Computed values

| formula | symmetry | system | method | r²SCAN intraband plasma frequency with spin-orbit coupling correction, if any [eV] |
|---|---|---|---|---|
| HgCd2 | I4/mmm | - | the bands' velocities (r2SCAN, with PBEsol's spin-orbit correction) | 7.55 |
| rhombohedral C2VW2 | R-3m | - | the bands' velocities (r2SCAN, with PBEsol's spin-orbit correction) | 4.64 |
| orthorhombic Pb5Tl7 | Pmm2 | - | the bands' velocities (r2SCAN, with PBEsol's spin-orbit correction) | 5.24 |
| L21 AlCu2Hf | - | - | the bands' velocities (r2SCAN, with PBEsol's spin-orbit correction) | 5.81 |
| tetragonal AuHf | P4/nmm | - | the bands' velocities (r2SCAN, with PBEsol's spin-orbit correction) | 4.30 |
| SrCa2Ir | Cmcm | - | the bands' velocities (r2SCAN, with PBEsol's spin-orbit correction) | 2.72 |
| orthorhombic HfN4Y3 | Cmmm | - | the bands' velocities (r2SCAN, with PBEsol's spin-orbit correction) | 4.90 |
| cubic SiW | P2_13 | spin-orbit: if heavy | the bands' velocities (r2SCAN, with PBEsol's spin-orbit correction) | 3.74 |
| tetragonal SbTeY2 | P4/mmm | - | the bands' velocities (r2SCAN, with PBEsol's spin-orbit correction) | 4.40 |
| tetragonal Mo2Ta | I4/mmm | - | the bands' velocities (r2SCAN, with PBEsol's spin-orbit correction) | 6.75 |
| cubic Ca3Ge4Ir4 | I-43m | - | the bands' velocities (r2SCAN, with PBEsol's spin-orbit correction) | 1.95 |
| cubic HgIn3Ir | Pm-3m | - | the bands' velocities (r2SCAN, with PBEsol's spin-orbit correction) | 2.55 |
| tetragonal Hf3Se2 | I4/mmm | - | the bands' velocities (r2SCAN, with PBEsol's spin-orbit correction) | 3.51 |
| orthorhombic Au7Rb3 | Cmmm | - | the bands' velocities (r2SCAN, with PBEsol's spin-orbit correction) | 3.13 |
| tetragonal zirconium silicon telluride (ZrSiTe) | P4/nmm | - | the bands' velocities (r2SCAN, with PBEsol's spin-orbit correction) | 2.94 |